Computed values

La6Se5 (C2/m)
functional: r²SCAN+rVV10
nearest neighbours (La–Se): 2.99 Å

TiMoB4 (Immm)
functional: r²SCAN
nearest neighbours (B–B): 1.75 Å
nearest neighbours (Mo–B): 2.37 Å
nearest neighbours (Ti–B): 2.37 Å